Cl5 K2 O1 Re1 (space group Pnma, No. 62)
functional: r2SCAN+rVV10
splitting of the top two valence bands: 0.00 eV

C1 Ti3 (space group Immm, No. 71)
functional: r2SCAN meta-GGA
unscreened Drude plasma energy: 3.50 eV
minimum Drude plasma frequency over polarization directions: 3.03 eV
total solar absorptance of an opaque surface: 48 %
T<sub>vis</sub> of a 10 nm film: 27 %
average interband contribution to Im(ε) in the 800–2500 nm range: 25

Ho2 Rh1 Si3 (space group P6<sub>3</sub>/mmc, No. 194)
functional: r2SCAN meta-GGA
mean Bader effective charge Q<sub>B</sub> of Ho: 1.63 e
mean Bader effective charge Q<sub>B</sub> of Rh: -1.47 e
mean Bader effective charge Q<sub>B</sub> of Si: -0.60 e

Al2 Fe8 Si1 (space group C2/m, No. 12)
functional: r2SCAN meta-GGA
remark: metallic, and in good metals electrons carry most of the heat
bulk/shear modulus ratio: 2.73
speed of sound (longitudinal): 5.77 km/s
transverse speed of sound: 2.86 km/s
average elastic wave velocity v<sub>m</sub>: 3.21 km/s
T<sub>Debye</sub>: 418 K
κ<sub>min</sub>: 1.2 W m-1 K-1

La8CoRh2Ir (space group P2/m)
functional: r2SCAN meta-GGA
principal component of the electric field gradient at the cobalt site: -5.68 ×10²¹ V/m²
asymmetry parameter of the electric field gradient at Co: 0.31
absolute value of the nuclear quadrupole coupling constant of cobalt: 57.7 MHz
frequency of the uppermost Co NQR line: 12.2 MHz
principal component of the electric field gradient at the rhodium site: -7.58 ×10²¹ V/m²
asymmetry parameter of the electric field gradient at Rh: 0.66

Fe1 Hf1 Si2 Zr1 (space group C2/m, No. 12)
functional: r2SCAN meta-GGA
3p-projected electron count per Si site in the occupied bands: 3.0
Si 3p-band center vs. E<sub>F</sub> (occupied states): -3.61 eV

Cs2 H3 Li1 (space group Cmcm, No. 63)
functional: r2SCAN shifted to the HSE06 gap
direct absorption onset at α = 1 μm⁻¹: 4.08 eV
theoretical absorption onset relative to the band gap: 0.06 eV
direct absorption onset at α = 10 μm⁻¹: 4.25 eV
589 nm absorption coefficient due to k-conserving transitions: 0.00 per μm
ideal solar cell efficiency for a 0.5 μm thick absorber with direct absorption only: 0.0 %

Cl18 Cs2 Nb6 Pb1 (space group R-3, No. 148)
functional: r2SCAN+rVV10 shifted to the HSE06 gap
static index of refraction (electronic only): 2.49
high-frequency dielectric constant ε<sub>∞</sub>: 6.22
refractive index n (λ = 589 nm): 2.02
optical birefringence (λ → ∞): 0.010
optical birefringence at 589 nm: 0.081
direct absorption onset at α = 1 μm⁻¹: 1.62 eV

C<sub>14</sub>H<sub>10</sub>Br<sub>2</sub>CuN<sub>4</sub> (space group P2<sub>1</sub>/c, No. 14)
functional: r2SCAN+rVV10 shifted to the HSE06 gap
direct absorption onset at α = 1 μm⁻¹: 2.81 eV
theoretical absorption onset relative to the band gap: 0.05 eV
direct absorption onset at α = 10 μm⁻¹: 3.97 eV
589 nm absorption coefficient due to k-conserving transitions: 0.00 per μm
ideal solar cell efficiency for a 0.5 μm thick absorber with direct absorption only: 3.7 %

Rh1 Ru2 Y3 (space group Cmmm, No. 65)
functional: r2SCAN meta-GGA
volume-normalized absorption cross section of a small nanosphere in water (400–700 nm): 20 μm²/μm³
volume-normalized absorption cross section of a small nanosphere in water (700–1350 nm): 7.9 μm²/μm³

C<sub>6</sub>H<sub>8</sub>AgBrN<sub>2</sub> (space group P2<sub>1</sub>/c, No. 14)
functional: r2SCAN+rVV10
closest N–H contact distance: 1.02 Å
closest C–H contact distance: 1.08 Å
closest C–N contact distance: 1.34 Å
closest C–C contact distance: 1.38 Å
closest Ag–N contact distance: 2.27 Å
closest H–Br contact distance: 2.44 Å

Pd1 Sc1 Zn3 (space group Pm-3m, No. 221)
functional: r2SCAN meta-GGA
interband ε<sub>2</sub> at 3 eV: 9.0
interband ε<sub>2</sub> at 5 eV: 7.8

K2TlTiBr6 (space group P-1)
functional: HSE06 hybrid DFT
theoretical minimum vertical gap between the valence and conduction bands: 2.60 eV
theoretical E<sub>g</sub> (with SOC): 2.49 eV

F6 Hg3 Si1 Te2 (space group C2/m, No. 12)
functional: r2SCAN+rVV10
energy above the convex hull: 0.0 meV per atom
atomization energy per atom: 3.46 eV per atom
ρ<sub>calc</sub>: 7.28 g/cc
spin-orbit-corrected formation energy per atom: -2.010 eV per atom

ZrCo3 (space group R-3m)
functional: r2SCAN meta-GGA
volume per atom: 13.3 Å³ per atom

Ba3Ge4As6 (space group P21/m)
functional: r2SCAN+rVV10
energy above the convex hull: 6 meV per atom
atomization energy per atom: 3.89 eV per atom
ρ<sub>calc</sub>: 5.40 g/cc

CoF2 (space group Fm-3m)
functional: r2SCAN+U
average electron effective mass: 7.90 mₑ

La1 Na1 Se2 (space group R-3m, No. 166)
functional: r2SCAN+rVV10
m<sub>n</sub>* parallel to the (001) plane: 0.61 mₑ
c-axis electron effective mass: 0.60 mₑ

C<sub>18</sub>H<sub>15</sub>BrO<sub>3</sub> (space group P2<sub>1</sub>, No. 4)
functional: r2SCAN+rVV10
splitting of the top two valence bands: 0.02 eV

RbCu2Br2Cl (space group Cmcm)
functional: r2SCAN+rVV10
electron effective mass along the a axis: 0.35 mₑ
electron effective mass along the b axis: 0.36 mₑ
c-axis electron effective mass: 0.38 mₑ

B2 Ca2 In1 Rh5 (space group P4/mbm, No. 127)
functional: r2SCAN meta-GGA
mean Bader effective charge Q<sub>B</sub> of Ca: 1.32 e
mean Bader effective charge Q<sub>B</sub> of Rh: -0.58 e
mean Bader effective charge Q<sub>B</sub> of In: 0.38 e
mean Bader effective charge Q<sub>B</sub> of B: -0.05 e

In1 Pt2 Sn1 Sr1 (space group P4/nmm, No. 129)
functional: r2SCAN meta-GGA
Fermi-level density of states: 0.52 per eV per atom

Cl8 Li1 Rb3 Tl4 (space group C2/m, No. 12)
functional: r2SCAN+rVV10
closest Li–Cl contact distance: 2.77 Å
closest Tl–Cl contact distance: 3.14 Å
closest Rb–Cl contact distance: 3.17 Å

Mo2 Ni1 P4 V1 (space group P-3m1, No. 164)
functional: r2SCAN meta-GGA
principal component of the electric field gradient at the vanadium site: -1.85 ×10²¹ V/m²
asymmetry parameter of the electric field gradient at V: 0.16
absolute value of the nuclear quadrupole coupling constant of vanadium: 2.32 MHz
frequency of the uppermost V NQR line: 0.497 MHz
principal component of the electric field gradient at the molybdenum site: -3.08 ×10²¹ V/m²
asymmetry parameter of the electric field gradient at Mo: 0.00